First-principles data

## bare Mo(110), surface Mo atom (bonded to H and 10 Mo; level with the adsorbate-free surface's top heavy atom) beside intact adsorbed Ta(NtBu)(NEt2)3, coverage 0.65 per nm²
r²SCAN on r²SCAN+rVV10 geometries results
Mo Bader charge (ground state): 0.04 e
Bader charge of Mo with the core hole (hole charge included): -0.39 e

## Ru(EtCp)2 adsorbed on bare In0.5Ga0.5As(110), coverage 0.51 per nm², intact
rev-vdW-DF2//r²SCAN+rVV10 results
remark: the same calculation in r2SCAN+rVV10 missed its lab check; the alloy is an ordered stand-in
adsorption energy, defined as E(adsorbate/surface) − E(surface) − E(free adsorbate): -0.83 eV

## In-Ga-O in the amorphous phase (In:Ga at. ratio 3:1), O atom (bonded to 3 In and 1 Ga; 2.99 Å from the defect) at an O vacancy holding two H (charge 0; as two H on metals; the missing O was bonded to 2 In and 2 Ga; nearest metals Ga at 1.8 Å, In at 2.3 Å, Ga at 2.5 Å, In at 2.6 Å and Ga at 3.5 Å)
DFT (r2SCAN) results
remark: not checked against measurements; a learned potential made the glass; with the core hole its sign may differ
initial-state O 1s core-level binding energy shift relative to the O average in the defect-free film: 0.23 eV
initial-state ΔBE(O 1s) vs. the same atom without the defect: 0.01 eV

## titanium (space group P6<sub>3</sub>/mmc, no. 194), suspended (10-11)-oriented film, 1.78 nm in thickness,, 16 atomic layers, both faces Ti-terminated and cut 0.37 Å above the next layer, 300 K, current along [1-210]
PBEsol on rescaled r²SCAN geometries results
remark: not checked against measurements; functionals differ widely on its moments
width-normalized ballistic conductance: 13.9 G₀/nm
Sharvin conductance per unit area: 0.612 ×10¹⁵ S/m²
per-area ballistic conductance ratio (G/A)/(G/A)_bulk: 0.938
conductivity relative to bulk at the same constant relaxation time: 0.623
majority-spin fraction of the ballistic conductance: 53 %

## Ga-Zn-O in the amorphous phase (Ga:Zn at. ratio 5:1), O atom (bonded to 2 Ga and 1 Zn; 3.84 Å from the defect) at an O vacancy holding two H (charge +2; as one H on metal and a hydroxyl; the missing O was bonded to 3 Ga; nearest metals Ga at 1.8 Å, Ga at 2.0 Å, Ga at 2.2 Å, Ga at 3.1 Å and Zn at 3.6 Å)
LAK on r²SCAN geometries results
remark: such values missed their lab check; a learned potential made the glass
¹⁷O quadrupolar coupling constant C_Q: 4.93 MHz

## gallium(III) nitride, Li-for-Ga substitution, charge -2, C3v symmetry, local vibrational mode: the highest of 7, mostly of atoms other than the defect's Li, 2-fold degenerate
DFT (r2SCAN) results
remark: may lie within the host's longitudinal optical band
kinetic energy distribution (KED) fraction for the most strongly contributing of 3 N atoms located 2.02 Å from the defect Li: 0.21
KE(N)/KE(mode) for N at 2.02 Å from defect Li (2nd highest ratio of 3 such atoms): 0.18
mode kinetic energy fraction on N at 2.02 Å from the defect Li atom (3rd highest value among 3 such neighbors): 0.17
fraction of the mode's kinetic energy on one N atom 2.03 Å from the defect Li atom: 0.14

## molybdenum disilicide (space group I4/mmm, no. 139), cleavage along a (001) plane doped with Al at Si sites, C11b structure, 2.44 Al per nm² or 1 per 4 primitive cells of the plane, neutral cell, cut between atomic planes 1.33 Å apart, with Si outermost on both sides
DFT (r2SCAN) results
remark: not checked against measurements
change in unrelaxed cleavage energy per Al atom with respect to the pristine crystal: -0.09 eV
ideal cleavage strength (rigid separation): 33.7 GPa
peak traction change Δσ<sub>max</sub>/σ<sub>max</sub>,0 relative to the pure crystal: -4.6 %

## amorphous AlOF, ligand transfer F* + GaCl3 → Cl* + GaFCl2, which hands Cl to a top Al atom (originally bonded to 4 F and 2 O), 1.39 nm² cell
r²SCAN+rVV10 results
remark: not checked against measurements; one site of one small amorphous model; the starting site has a lower form
ΔE<sub>ads</sub> before reaction (negative if bound): -1.50 eV
overall reaction energy, separated reactants to separated products: 0.68 eV

## O vacancy with 2 added H atoms near the amorphous HfO<sub>2</sub>/amorphous SiO<sub>2</sub> interface, 5.5 Å into the amorphous HfO2 from interface 1
DFT (r2SCAN) results
remark: one site in one model; a metastable level in HSE06; the passivant doesn't stay bonded at the defect; the same calculation in HSE06 missed its lab check
thermodynamic charge-state transition energy (+4/+3) measured from the valence band top of amorphous HfO<sub>2</sub>: 3.20 eV
thermodynamic charge-state transition energy (+3/+2) measured from the valence band top of amorphous HfO<sub>2</sub>: 1.07 eV

## Ge4Se3S (space group P-1), interstitial Zn, an ordered alloy, in the growth that favours it most, with chemical potentials relative to the elements of -1.35 eV for Zn
r²SCAN+rVV10 with HSE06 band edges results
remark: a lower state may be missing; not checked against measurements
formation energy at the VBM for charge state +2: 0.81 eV
formation energy at the VBM for charge state +1: 1.59 eV
formation energy at the VBM for charge state 0: 2.23 eV
formation energy (E<sub>F</sub> = E<sub>g</sub>/2): 2.23 eV

## bare Al(111), ordered monolayer of the phosphonic acid C6H7O3P (R-PO(OH)2 → RPO3H* + ½ H2, R = phenyl), 4.84 molecules per nm², 2 per cell
rev-vdW-DF2 results
remark: not checked against measurements; a thicker slab binds a little more weakly
energy change per molecule on reaction of the gas with the uncoated surface (negative if energy is released): -2.78 eV
SAM formation energy per area vs the unfunctionalized surface and gas-phase precursor (favorable when negative): -13.4 eV/nm²

## the reaction HCOOH* → HCO* + OH* on Ru(0001) precovered with 1.3 (Cp) per nm², 1.59 nm² cell
harmonic transition-state theory on r²SCAN+rVV10//rev-vdW-DF2 results
remark: the same calculation in rev-vdW-DF2 missed its lab check on clean surfaces' barriers; an adsorbed state may be short-lived
log10 of the reverse rate coefficient in s⁻¹ per surface site at 300 °C, for unit coverages of the reacting species: 4.8